Simulation summary

With r2SCAN meta-GGA, we obtain for NaLi₃TiS₄ [P4̄3m, cubic] a lattice thermal conductivity (κ_xx + κ_yy + κ_zz)/3 at 300 K of 3.419 W m⁻¹ K⁻¹ and a mean κ_lat of the monoisotopic crystal at T = 300 K of 3.431 W m⁻¹ K⁻¹.